DFT results

Crystal	Symmetry	Case	Functional	Work function [eV]
Al3AuPt2Zr3	#189	(10-10) facet, 5.9 Å film	HSE12s	3.56
Al3Cu7	#12	(110) facet, 10.7 Å film	DFT (LDA)	4.78
Zn5Rh2La	#71	(010) facet, 7.5 Å film	DFT-r2SCAN	4.00
La2Fe2Al2C	C2/m	(010) surface, 10.5 Å film	DFT-PBEsol	3.65
VSiSb	P4/nmm	(100) surface, 7.0 Å film	r2SCAN+rVV10	4.39
ZnIrScY	-	slab model of the (110) surface, about 10 Å thick, with Hf for the outermost Sc	optB88-vdW	2.99
Zr6N2O	Pnnm	(001) surface, 4.9 Å film	vdW-DF2	3.58
LaNiSiN	P4/nmm	(100) surface, 7.6 Å film	DFT-HSE06	2.75